Simulation summary

Calculations on a freestanding sheet of tetragonal bismuth chloride oxide (1 ML) with PBE+D3(BJ) yield an EA of 4.65 eV.